LaBa$_3$C$_4$ in I4/mmm, no. 139 was studied in MACE-MPA-0 (machine-learned potential) (remark: doubtful: it relaxed to a cell whose proportions differ from the given one's by over 8%), where its G$_H$ equals 17.84 GPa, its VRH-averaged elastic modulus E equals 46.98 GPa, its elastic constant C$_{11}$ equals 70.30 GPa, its elastic constant C$_{12}$ equals 31.02 GPa, its elastic constant C$_{13}$ equals 28.03 GPa and its elastic constant C$_{33}$ equals 69.88 GPa. Within PBEsol, Ca2Pt3Au3Al4 in Cmmm is found to have a G$_H$ of 58.16 GPa, a VRH-averaged elastic modulus E of 151.0 GPa, a maximum zone-centre vibrational frequency of the computational cell of 389.1 1/cm, a polycrystalline Poisson's ratio ν (Hill average) of 0.298, a polycrystalline longitudinal sound velocity of 4.411 km/s and a polycrystalline shear wave velocity of 2.367 km/s. Within PET-OMAD-S (machine-learned potential), Ca3N2 in P63/mmc is found to have a G$_H$ of 32.31 GPa, a VRH-averaged elastic modulus E of 84.08 GPa, an elastic constant C$_{11}$ of 113.8 GPa, an elastic constant C$_{12}$ of 68.71 GPa, an elastic constant C$_{13}$ of 41.59 GPa and an elastic constant C$_{33}$ of 107.8 GPa. Within PBEsol, ZnAuNi$_2$ in Cmmm, no. 65 is found to have a G$_H$ of 58.94 GPa, a VRH-averaged elastic modulus E of 159.9 GPa, an unscreened plasma energy averaged over polarisation directions of 4.871 eV, a product of resistivity and electron mean free path, averaged over directions of 10.64 10⁻¹⁶ Ω m², a polycrystalline Poisson's ratio ν (Hill average) of 0.356 and a polycrystalline longitudinal sound velocity of 4.616 km/s. Within PBEsol, SnNa$_2$MgSSe$_3$ in Cm, no. 8 is found to have a G$_H$ of 5.61 GPa, a VRH-averaged elastic modulus E of 15.88 GPa, a polycrystalline Poisson's ratio ν (Hill average) of 0.414, a polycrystalline longitudinal sound velocity of 3.397 km/s and a polycrystalline shear wave velocity of 1.300 km/s. Within PBEsol, Cd$_2$MgS$_3$ in I-4m2, no. 119 is found to have a G$_H$ of 17.55 GPa, a VRH-averaged elastic modulus E of 48.00 GPa, an elastic constant C$_{11}$ of 90.71 GPa, an elastic constant C$_{12}$ of 38.10 GPa and an elastic constant C$_{13}$ of 53.78 GPa. Within PET-OMAD-S (machine-learned potential), Al$_3$HgZn$_2$Sc$_6$ in Cmmm, no. 65 is found to have a G$_H$ of 39.65 GPa, a VRH-averaged elastic modulus E of 101.2 GPa, a maximum zone-centre vibrational frequency of the computational cell of 301.5 1/cm, an E$_{mix}$ (ref. Sc$_2$ZnAl and Sc$_2$HgAl, both P4/mmm) of 5.139 meV atom⁻¹, a polycrystalline Poisson's ratio ν (Hill average) of 0.277 and a polycrystalline longitudinal sound velocity of 5.077 km/s. Pd$_2$KH in Fd-3m, no. 227 was studied in PBEsol, where its G$_H$ equals 19.94 GPa, its VRH-averaged elastic modulus E equals 54.70 GPa, its elastic constant C$_{11}$ equals 94.16 GPa, its elastic constant C$_{12}$ equals 59.25 GPa, its elastic constant C$_{44}$ equals 21.80 GPa and its polycrystalline Poisson's ratio ν (Hill average) equals 0.371. Within MACE-MPA-0 (machine-learned potential), WMoVS$_4$ in Cm, no. 8 (remark: not the ground state) is found to have a G$_H$ of 68.64 GPa, a VRH-averaged elastic modulus E of 167.6 GPa, a maximum zone-centre vibrational frequency of the computational cell of 370.0 1/cm, an E$_{mix}$ (ref. VMo$_2$S$_4$ and VW$_2$S$_4$, both C2/m) of 2.454 meV atom⁻¹, a polycrystalline Poisson's ratio ν (Hill average) of 0.221 and a polycrystalline longitudinal sound velocity of 5.300 km/s. PbCa$_2$SrSe$_4$ in P2/m, no. 10 was studied in PET-MAD-S 1.6 (machine-learned potential), where its G$_H$ equals 31.26 GPa, its VRH-averaged elastic modulus E equals 77.40 GPa, its maximum zone-centre vibrational frequency of the computational cell equals 217.5 1/cm, its polycrystalline Poisson's ratio ν (Hill average) equals 0.238, its polycrystalline longitudinal sound velocity equals 4.230 km/s and its polycrystalline shear wave velocity equals 2.481 km/s. InGa3P3Sb in P3m1 was studied in PBEsol, where its G$_H$ equals 35.87 GPa, its VRH-averaged elastic modulus E equals 91.30 GPa, its elastic constant C$_{11}$ equals 116.0 GPa, its elastic constant C$_{12}$ equals 48.51 GPa, its elastic constant C$_{13}$ equals 32.00 GPa and its elastic constant C$_{33}$ equals 146.4 GPa. Mg$_2$SrH$_6$ in P-31m, no. 162 was studied in PBEsol, where its G$_H$ equals 20.86 GPa, its VRH-averaged elastic modulus E equals 52.99 GPa, its elastic constant C$_{11}$ equals 76.34 GPa, its elastic constant C$_{12}$ equals 26.10 GPa and its elastic constant C$_{13}$ equals 22.97 GPa. Within MACE-MPA-0 (machine-learned potential), MgPt2Ni in Cmmm is found to have a G$_H$ of 71.23 GPa, a VRH-averaged elastic modulus E of 186.1 GPa, a polycrystalline Poisson's ratio ν (Hill average) of 0.306, a polycrystalline longitudinal sound velocity of 4.328 km/s, a polycrystalline shear wave velocity of 2.286 km/s and a Debye temperature derived from elastic moduli of 312.7 K. ScAcLi$_4$Na$_2$P$_4$ in C2/m, no. 12 was studied in PET-OMat-S (machine-learned potential), where its G$_H$ equals 35.36 GPa, its VRH-averaged elastic modulus E equals 83.36 GPa, its maximum zone-centre vibrational frequency of the computational cell equals 460.6 1/cm, its E$_{mix}$ (ref. NaLi$_2$AcP$_2$ and NaLi$_2$ScP$_2$, both P-3m1) equals 53.23 meV atom⁻¹, its polycrystalline Poisson's ratio ν (Hill average) equals 0.179 and its polycrystalline longitudinal sound velocity equals 5.082 km/s. Within PET-OMat-S+D3(BJ) (machine-learned potential), Sc$_2$O$_2$BrI in P4mm, no. 99 is found to have a G$_H$ of 19.67 GPa, a VRH-averaged elastic modulus E of 52.41 GPa, an elastic constant C$_{11}$ of 165.2 GPa, an elastic constant C$_{12}$ of 38.49 GPa, an elastic constant C$_{13}$ of 17.91 GPa and an elastic constant C$_{33}$ of 56.76 GPa. Within PET-MAD-S 1.6 (machine-learned potential), IrRuTiMg in F-43m, no. 216 is found to have a G$_H$ of 90.04 GPa, a VRH-averaged elastic modulus E of 230.1 GPa, an elastic constant C$_{11}$ of 310.8 GPa, an elastic constant C$_{12}$ of 103.5 GPa, an elastic constant C$_{44}$ of 81.94 GPa and a polycrystalline Poisson's ratio ν (Hill average) of 0.278. Within PET-OMAD-S (machine-learned potential), MgY$_5$ in P-6m2, no. 187 is found to have a G$_H$ of 18.21 GPa, a VRH-averaged elastic modulus E of 46.51 GPa, an elastic constant C$_{11}$ of 55.29 GPa, an elastic constant C$_{12}$ of 23.14 GPa, an elastic constant C$_{13}$ of 22.98 GPa and an elastic constant C$_{33}$ of 65.23 GPa. SrBa$_2$NSb in P4/mmm, no. 123 was studied in PET-MAD-S 1.6+D3(BJ) (machine-learned potential), where its G$_H$ equals 31.97 GPa, its VRH-averaged elastic modulus E equals 78.02 GPa, its elastic constant C$_{11}$ equals 93.50 GPa, its elastic constant C$_{12}$ equals 17.11 GPa, its elastic constant C$_{13}$ equals 25.97 GPa and its elastic constant C$_{33}$ equals 93.45 GPa. Y$_3$LaSr$_3$O$_9$ in R3, no. 146 was studied in PBEsol, where its G$_H$ equals 31.19 GPa, its VRH-averaged elastic modulus E equals 85.72 GPa, its elastic constant C$_{11}$ equals 180.7 GPa, its elastic constant C$_{12}$ equals 93.62 GPa and its elastic constant C$_{13}$ equals 66.68 GPa. Within PET-OMAD-S (machine-learned potential), Al$_5$Ta$_3$ in Cmmm, no. 65 is found to have a G$_H$ of 69.02 GPa, a VRH-averaged elastic modulus E of 177.9 GPa, a polycrystalline Poisson's ratio ν (Hill average) of 0.289, a polycrystalline longitudinal sound velocity of 5.147 km/s, a polycrystalline shear wave velocity of 2.805 km/s and a Debye temperature derived from elastic moduli of 369.4 K. Sc$_2$ZnO$_4$ spinel was studied in rigid-ion Morse (force field), where its G$_H$ equals 75.79 GPa, its VRH-averaged elastic modulus E equals 197.6 GPa, its elastic constant C$_{11}$ equals 251.8 GPa, its elastic constant C$_{12}$ equals 125.4 GPa, its elastic constant C$_{44}$ equals 85.57 GPa and its polycrystalline Poisson's ratio ν (Hill average) equals 0.303. Al$_4$In$_3$P$_4$As$_3$ in R3m, no. 160 was studied in PET-OMat-S (machine-learned potential), where its G$_H$ equals 34.11 GPa, its VRH-averaged elastic modulus E equals 86.88 GPa, its elastic constant C$_{11}$ equals 112.6 GPa, its elastic constant C$_{12}$ equals 39.59 GPa, its elastic constant C$_{13}$ equals 35.40 GPa and its elastic constant C$_{33}$ equals 130.5 GPa. Within PET-OMAD-S (machine-learned potential), AlAuPd$_2$ in P4/mmm, no. 123 is found to have a G$_H$ of 46.65 GPa, a VRH-averaged elastic modulus E of 128.1 GPa, an elastic constant C$_{11}$ of 220.2 GPa, an elastic constant C$_{12}$ of 130.0 GPa, an elastic constant C$_{13}$ of 154.7 GPa and an elastic constant C$_{33}$ of 195.1 GPa. In2GaPAs2 in Imm2 was studied in PBEsol, where its G$_H$ equals 32.71 GPa, its VRH-averaged elastic modulus E equals 83.64 GPa, its polycrystalline Poisson's ratio ν (Hill average) equals 0.279, its Vickers hardness (empirical model) equals 4.939 GPa, its polycrystalline longitudinal sound velocity equals 4.501 km/s and its polycrystalline shear wave velocity equals 2.494 km/s.